| Compound | Case | Functional | Remark | Mo 3d5/2 core-electron binding energy (CEBE) from E_F on a scale anchored to one measured line [eV] | ΔE_B(Mo 3d5/2) relative to the substrate line [eV] | Mo 3d5/2 CLS in the initial-state approximation, relative to the substrate peak [eV] | Final-state term of ΔE_B(Mo 3d5/2) relative to the substrate peak [eV] |
|---|---|---|---|---|---|---|---|
| Mo(110), with half a layer of O in threefold hollows (2×1) | surface Mo atom (bonded to O and 10 Mo, and to C of the adsorbate; 1.0 Å below the adsorbate-free surface's top heavy atom; one of 2 alike) beside reacted W(CO)6 (split into C5O5W (on Mo and O) and CO (on Mo)), coverage 0.89 per nm² | r2SCAN ΔSCF on r2SCAN+rVV10 geometries | its lab check passed, but had no case like this; other products may be lower | 228.06 | 0.16 | 0.22 | -0.06 |